Computed values

AM05 gives the (311) surface plane of diamond cubic Sn (12.0 Å slab, dangling bonds saturated with H) a VBM depth below vacuum of 4.61 eV. SevenNet-l3i5+D3(BJ) (machine-learned potential) gives As substituting for O in tetragonal LaOCl [P4/nmm] (1 in 8) a substitution energy E_sub of 8.02 eV.